First-principles data

[HSE06 on r²SCAN geometries] InGaZnO4 with an amorphous structure, O atom (bonded to 2 In, 1 Ga and 1 Zn; 3.42 Å from the defect) at interstitial H (charge -1; as H on metal; nearest metals In at 1.8 Å, In at 1.9 Å, Ga at 3.1 Å, Ga at 3.2 Å and Zn at 3.4 Å) (remark: such values missed their lab check; a learned potential made the glass; usually not the lowest form at this charge; includes a lasting rearrangement of the glass): quadrupole coupling C_Q of ¹⁷O = -3.23 MHz